MgRuCuZn in Pmmm was studied in r2SCAN (remark: metallic, and in good metals electrons carry most of the heat), where its Pugh's ratio B/G equals 1.95, its longitudinal sound velocity v_L equals 5.48 km s⁻¹, its shear wave velocity equals 3.02 km s⁻¹, its mean sound speed equals 3.37 km s⁻¹, its Debye characteristic temperature equals 419 K and its lower limit of lattice thermal conductivity equals 1.1 W/(m K).

Within r²SCAN+rVV10, C8H16CaO9P2 in C2/c is found to have an E_hull of 79 meV per atom, a cohesive energy (E_coh) of 4.70 eV/atom and a crystal density of 1.72 g/cm^3.

Zr2MoPt in P4/mmm was studied in r2SCAN, where its electron occupation of the 4d subshell per zirconium atom equals 3.0, its occupied Zr 4d band centre relative to E_F equals -2.23 eV, its electron occupation of the 4d subshell per molybdenum atom equals 5.4, its occupied Mo 4d band centre relative to E_F equals -1.51 eV, its electron occupation of the 5d subshell per platinum atom equals 8.9 and its occupied Pt 5d band centre relative to E_F equals -3.92 eV.

Within r²SCAN+rVV10, Cs3NaIn2Br6 in C2/m is found to have a splitting of the top two valence bands of 0.13 eV.

InGe2Te3 in Immm was studied in r²SCAN+rVV10, where its calculated VBM–CBM gap equals 0.0 eV.

Within r2SCAN, Ca2Au3Zn5 in P-4m2 is found to have a ρλ along the worst axis of 23.8 ×10⁻¹⁶ Ω m².

HfTiCSe in P-6m2 was studied in r2SCAN, where its electron occupation of the 5d subshell per hafnium atom equals 3.0, its electron occupation of the 3d subshell per titanium atom equals 2.8, its occupied Ti 3d band centre relative to E_F equals -2.90 eV, its electron occupation of the 2p subshell per carbon atom equals 3.4, its occupied C 2p band centre relative to E_F equals -3.75 eV and its electron occupation of the 4p subshell per selenium atom equals 4.6.

Cs4Ag3NpBr12 in Im-3m was studied in r²SCAN+U, where its net spin moment equals 0.1 μB/atom.

Ca2Rh4Sn3Sb in P-4m2 was studied in r2SCAN, where its average Ca Bader charge equals 1.46 e, its average Rh Bader charge equals -0.96 e, its average Sn Bader charge equals 0.28 e and its average Sb Bader charge equals 0.08 e.

SbSiTe3 in R-3 was studied in r²SCAN+rVV10, where its average Sb Bader charge equals 0.64 e, its average Si Bader charge equals 0.70 e and its average Te Bader charge equals -0.45 e.

antimony phosphate (SbPO4) in P2_1/m was studied in r²SCAN+rVV10 shifted to the HSE06 gap, where its n(589 nm) at 36° from c equals 1.81, its refractive index along the b axis at 589 nm equals 1.93 and its refractive index at 589 nm in a direction 41° from the a axis equals 1.93.

Within r2SCAN, Zr3IrPd2 in Cmmm is found to have a DOS at the Fermi level (SOC included) of 0.91 per eV per atom.